Simulation summary

formula & symmetry & system & theory & remark & result \\
\hline
LuNbO4 & P-4m2, No. 115 & - & LDA & doubtful: it includes the strain energy of another functional's geometry & heat of formation -3.39 eV per atom \\
Ba3Re2MnO9 & P6_3/mmc, No. 194 & - & PBE+U & - & net spin moment 0.00 μB per atom \\
Mn3FeP4 & Pm & - & PBE & - & N(E) within ~0.2 eV of E_F 0.605 states/eV per atom; electron spin polarization in an energy window around E_F -51.90 %; largest atomic spin magnetic moment 1.494 μ_B \\
WC-type TaC & P-6m2 & - & PBE+SOC & - & N(E) within ~0.2 eV of E_F 0.765 states/eV per atom; mean magnitude of the group velocity on the Fermi surface 3.821 10⁵ m/s \\
Pb2ZnS2Te & I4mm, No. 107 & external pressure of 1.5 GPa & LDA & - & N(E) within ~0.2 eV of E_F 0.203 states/eV per atom \\
sulvanite Cu3NbS4 & - & - & LDA & - & heat of formation -0.70 eV per atom \\
PtSe2 & - & two-dimensional structure, strained -2% along both in-plane axes & GFN1-xTB (tight binding) & without LO-TO splitting & highest phonon wavenumber at q = 0 (without LO–TO splitting) 223 cm^-1 \\
BaSrV2S6 & P-6m2 & - & PBEsol & doubtful: it includes the strain energy of another functional's geometry & heat of formation -1.38 eV per atom \\
WSi3C4 & P3m1 & - & GFN1-xTB (tight binding) & - & N(E) within ~0.2 eV of E_F 0.287 states/eV per atom \\
CSi2N4 & P2_1/m, No. 11 & - & PBEsol & - & calculated energy band gap 2.01 eV \\
half-Heusler TiPtGe & F-43m & - & PET-OMAD-S (machine-learned potential) & without LO-TO splitting & highest phonon wavenumber at q = 0 (without LO–TO splitting) 245 cm^-1 \\
Ir2TlPb2 & P-3m1, No. 164 & -1.2% uniaxial strain parallel to [0001] & PBEsol & - & atomic volume 21.3 A^3/atom \\